First-principles data

Ca4BiTe2Br (No. 139) | r2SCAN meta-GGA (remark: doubtful) | electron effective mass m*: 0.38 m0
Zn3SSe2 (No. 119) | B3LYP | computed min. direct gap: 2.927 eV
CaAl2Ge2O8 (No. 147) | r2SCAN+D3(BJ)-ATM | highest zone-center phonon frequency of the computed cell: 1085 cm-1
Ta2Zr2GeSi (P4mm) | DFT (PBEsol) | volume per atom: 17.5 Å^3/atom
Ti6Ga2C (No. 123) | HSE06 hybrid DFT | frequency of the lowest Γ-point optical mode (negative values denote imaginary frequencies): 141.3 cm-1
TiRh2Ga (No. 123) | HISS | computed energy band gap: 0.00 eV
Co2NiAl3 (No. 12) | DFT (PBEsol) | incompressibility: 172 GPa
Rb5CuO2Te (P4/mmm) | LAK (remark: doubtful: it includes the strain energy of another functional's geometry) | ΔHf: -1.24 eV atom⁻¹
Zr3AgZn2 (No. 123) | DFT (PBEsol) | calculated density: 7.753 g/cc | average nearest-neighbour interatomic distance: 2.871 Å | lattice parameter a: 3.116 Å | length of lattice vector c: 11.30 Å | mean distance between the silver site and the 8 closest atoms: 2.988 Å
VFe2ScN (No. 123) | r2SCAN meta-GGA | ΔHf: -0.27 eV atom⁻¹
Ca2Sc3GaTe8 (No. 6) | DFT-LDA | electron effective mass m*: 0.66 m0
WZnAl2 (I-4m2), +2% biaxial strain in the (001) plane, other dimensions held | WC+SOC | average DOS within approximately ±0.2 eV of the Fermi level: 0.139 states/eV per atom
Li3Nb3Fe2OsSn3 (No. 44) | r2SCAN meta-GGA | volume per atom: 14.9 Å^3/atom
Ca2AuN (No. 160) | r2SCAN meta-GGA | computed energy band gap: 0.90 eV
Zr2SSe2Te (No. 156) | rVV10 | frequency of the lowest Γ-point optical mode (negative values denote imaginary frequencies): 25.08 cm-1
BaAuIn3 (No. 107), (110) biaxial strain, ε = -1% | HSE06 hybrid DFT | average DOS within approximately ±0.2 eV of the Fermi level: 0.355 states/eV per atom | E(ε) − E(0): 1.474 meV per atom | average in-plane normal stress (+ tensile, − compressive): -0.823 GPa